Formula; Symmetry; System; Functional; Remark; Magnetization M [μB per atom]
rhombohedral TaCo2Ni; No. 166; (0001) surface, 6.2-Å-thick slab; r2SCAN meta-GGA; -; 0.33
tetragonal FeIn2S4; No. 121; (101) surface, 14.8-Å-thick slab; TASK; -; 0.57
cubic U4Pd3PtAu16; No. 215; -; DFT (PBEsol); -; 0.37
hexagonal Fe3As; No. 194; (0001) surface, 6.3-Å-thick slab; r2SCAN+rVV10; -; 2.20
tetragonal VMn2Zn; No. 123; (110) surface, 4.1-Å-thick slab; DFT (PBEsol); doubtful; 0.88
orthorhombic Fe2Co2SiGe; No. 31; -; DFT (PBEsol); -; 0.79
NbMo2Al8; -; (100) film, about 14 Å thick (on the ordered crystal's own axes), with Co for the outermost Al; r2SCAN meta-GGA; doubtful: the cell isn't fully relaxed; 0.17
Hf2ZrFe6Al3; Immm; -; optB88-vdW; -; 0.20
GdCuAl4Ge2; C2/m; -; HSE06 hybrid DFT; -; 0.88
hexagonal ErH3O3; No. 176; (0001) surface, 5.2-Å-thick slab; r2SCAN meta-GGA; not the ground state; 0.43
trigonal PbMn2O6; No. 162; (11-20) surface, 4.9-Å-thick slab; HSE06 hybrid DFT; not the ground state; 0.44
CoCu4; -; (0001)-cut slab, roughly 10 Å in thickness, a {111} face of the cubic parent, outermost copper substituted with silver; WC; -; 0.32
monoclinic TaMn2Fe2Cd; No. 5; -; DFT (PBEsol); -; 0.77
orthorhombic Mg2ZnNiO4; No. 65; -; DFT (PBEsol); not the ground state; 0.25
Ba2CaRuO6; Fm-3m; (110) surface, 8.8 Å film; DFT (PBEsol); not the ground state; 0.20
rhombohedral Rb2MnHgCl6; No. 148; -; r2SCAN+rVV10; not the ground state; 0.50